First-principles data

When the phosphorus-magnesium pair (P(Si)–Mg(Si)) in alpha-quartz silica (charge -1, C1 symmetry, local vibrational mode: the highest of 2, mainly a stretch of O-P) is calculated with HSE06 at r2SCAN's lattice (remark: its lab check passed, but had no case like this; may lie within the host's longitudinal optical band), the harmonic wavenumber is 1311 cm-1.
We ran r2SCAN+rVV10 on the band of the symmetric N-H stretch of hydrogen-bonded NH2 bonded to Si (the lower in wavenumber of 2 such; 2 modes per cell) at the reacting site after the step N-MoF5* + N2H4 → N-MoF4(NHNH2)* + HF (earlier: MoF6 binds at N-H and loses F as HF; one surface proton had also moved) on NH₂/NH-terminated β-Si₃N₄(0001) (6.0 NH₂ nm⁻², 6.0 NH nm⁻²) (1.5 nm² cell) (remark: such values missed their lab check in r2SCAN+rVV10; the product may have lower forms) and found that its harmonic wavenumber (intensity-weighted mean) is 3468 cm-1 and its harmonic wavenumber with D in place of H is 2508 cm-1.